Computed values

F out-diffusion at the Ni/Si-terminated NiSi(111) surface, axis convention b < a < c, the least-bound F of an adlayer with θ(F) = 10.4 nm⁻² (8 per cell), other F atoms remaining on the surface, hop from the preferred site 2.15–4.3 Å deep to the preferred site 0–2.15 Å deep by r²SCAN+rVV10 on rescaled rev-vdW-DF2 geometries (remark: not checked against measurements; a host atom moved far off its site; the saddle leads to a state with a displaced host atom; not the effective barrier, as the route passes a lower minimum that would trap the atom) -> energy of the saddle point relative to the starting site (without zero-point energy) 0.96 eV
outward hopping of atomic oxygen at Si-terminated tetragonal MoSi₂(112), least tightly bound of 4 adsorbed O per cell (4.8 per nm²), returning to its most stable surface site from its most stable site up to 2.15 Å below, with the others kept on the surface by r²SCAN+rVV10 on rescaled rev-vdW-DF2 geometries (remark: not checked against measurements; a lower route may have been missed; not the effective barrier, as the route passes a lower minimum that would trap the atom) -> energy of the saddle point relative to the starting site (without zero-point energy) 0.40 eV
diffusion of subsurface Cl toward the Si-terminated C54-TiSi₂(111) surface, axes a < b < c, 1.5 Cl atoms/nm², from its most stable site 2.15 to 4.3 Å deep to that on the surface by rev-vdW-DF2 (remark: not checked against measurements; the clean surface is partly reconstructed; metastable, as a structure with a displaced host atom lies over 1 eV lower; the saddle leads to a state with a displaced host atom; not the effective barrier, as the route passes a lower minimum that would trap the atom) -> energy of the saddle point relative to the starting site (without zero-point energy) 0.07 eV
migration of the O atom from a deeper site toward the Sc-terminated (010) surface of ScSi, axes c < a < b, the most weakly bound atom of an adsorbed layer of 10.3 O atoms/nm² (6 per cell), with the others left on the surface, from its most stable site up to 2.15 Å deep to that on the surface by rev-vdW-DF2 (remark: not checked against measurements; a whole plane shifted sideways, so it may depend on the slab's size; metastable, as a structure with another adatom moved lies lower; the saddle leads to a state with another adatom moved; not the effective barrier, as the route passes a lower minimum that would trap the atom) -> energy of the saddle point relative to the starting site (without zero-point energy) 0.14 eV
inward transport of hydrogen atoms at the (0001)-oriented ruthenium surface, H coverage 10.5 nm⁻² (6 per cell), least strongly bound atom, lowest-energy subsurface site at depth ≤ 2.15 Å → lowest-energy site at depth 2.15–4.3 Å, others stay on the surface by rev-vdW-DF2 (remark: not checked against measurements; not the effective barrier, as the route passes a lower minimum that would trap the atom) -> energy of the saddle point relative to the starting site (without zero-point energy) 0.67 eV
outward diffusion of N at the Si-terminated ZrSi2(021) surface, axes c < a < b, 1.6 N atoms/nm², from its most stable site 2.58 to 5.16 Å deep to that up to 2.58 Å deep by BEEF-vdW on rescaled rev-vdW-DF2 geometries (remark: not checked against measurements; not the effective barrier, as the route passes a lower minimum that would trap the atom) -> energy of the saddle point relative to the starting site (without zero-point energy) 0.46 eV
sulfur ingress at the Al/Sc-terminated (111) face of Al₃Sc, 1.1 S/nm², most stable site at depth ≤ 2.15 Å → most stable site at 2.15–4.3 Å depth by RPBE on rescaled rev-vdW-DF2 geometries (remark: not checked against measurements; metastable, as a structure with a displaced host atom lies over 1 eV lower; the saddle leads to a state with a displaced host atom; not the effective barrier, as the route passes a lower minimum that would trap the atom) -> energy of the saddle point relative to the starting site (without zero-point energy) 1.14 eV
outward diffusion of Cl at the Si-terminated NiSi2(111) surface, 2.0 Cl atoms/nm², from its most stable site up to 2.58 Å deep to that on the surface by r²SCAN+rVV10 on rescaled rev-vdW-DF2 geometries (remark: not checked against measurements; a host atom moved far off its site; metastable, as a structure with a displaced host atom lies over 1 eV lower; a lower route may have been missed; the saddle leads to a state with a displaced host atom; not the effective barrier, as the route passes a lower minimum that would trap the atom) -> energy of the saddle point relative to the starting site (without zero-point energy) 0.03 eV
Si migration (inward) at Al₃Ti(110) (Al termination), 1.4 Si/nm², most stable site at depth ≤ 2.15 Å → most stable site at 2.15–5 Å depth by BEEF-vdW on rescaled rev-vdW-DF2 geometries (remark: not checked against measurements; metastable, as a structure with a displaced host atom lies over 1 eV lower; a lower minimum on the outer side makes the barrier from there higher; the saddle leads to a state with a displaced host atom; not the effective barrier, as the route passes a lower minimum that would trap the atom) -> energy of the saddle point relative to the starting site (without zero-point energy) 0.86 eV
diffusion of subsurface F toward the Rh(100) surface, least tightly bound of 6 adsorbed F per cell (10.4 per nm²), returning to its most stable surface site from its most stable site up to 2.15 Å below, with the others kept on the surface by RPBE on rescaled rev-vdW-DF2 geometries (remark: not checked against measurements; metastable, as a structure with another adatom moved lies lower; the saddle leads to a state with another adatom moved; not the effective barrier, as the route passes a lower minimum that would trap the atom) -> energy of the saddle point relative to the starting site (without zero-point energy) -0.02 eV
outward F diffusion at the mixed Ru/Si-terminated (110) surface of CsCl-type RuSi, most weakly bound atom of a 9.6 atoms/nm² F adlayer (7 per cell), the rest remaining adsorbed, from its most stable site at a depth of 2.15–4.3 Å to its most stable subsurface site within 2.15 Å of the surface by RPBE on rescaled rev-vdW-DF2 geometries (remark: not checked against measurements; the saddle leads to a state with a displaced host atom; not the effective barrier, as the route passes a lower minimum that would trap the atom) -> energy of the saddle point relative to the starting site (without zero-point energy) 0.23 eV